| Compound | System | Functional | Remark | Formation energy ΔEf with respect to solid ruthenium and gaseous CH4, H2O and H2 [eV] |
|---|---|---|---|---|
| Ru(CH3C(O)CHC(CH2)O)(acac)2 adsorbed on Ru(0001) precovered with 15.7 Si per nm² | 1.59 nm² cell, acac: acetylacetonate | RPBE//rev-vdW-DF2 | the same calculation in rev-vdW-DF2 missed its lab check on clean surfaces; the search may have missed a lower arrangement of the layer | 20.57 |